crystal	case	method	remark	reactant adsorption energy (negative if bound) [eV]	reaction energy from separated reactants to separated products [eV]	reaction energy from separated reactants to adsorbed products, before desorption [eV]	E_des (product) [eV]
silanol-terminated SiO₂(101) in the α-cristobalite structure, αOH = 4.9 OH/nm² (single silanols only)	reaction O-Hf(C5H5)2Me* + H2O → O-Hf(C5H5)2(OH)* + CH4 (co-reactant's ligand exchange; following O-H* + HfCp2Me2 → O-Hf(C5H5)2Me* + CH4; the grafted Hf is bonded to one O of the surface), A = 1.63 nm² per surface cell	r2SCAN+rVV10	not checked against measurements	-0.69	-1.80	-2.00	0.20